Computed values

Calculations on InSb (F-43m) with Sn on 6.25% of the In sites (9.0×10²⁰ cm⁻³) (periodic array of neutral dopants, at the undoped r2SCAN+rVV10 lattice) with r2SCAN meta-GGA (remark: the same calculation in HSE06 missed its lab check) yield a Δm*<sub>opt</sub>/m*<sub>opt</sub> due to SOC (rigid-band undoped host, same electron count) of 1 %.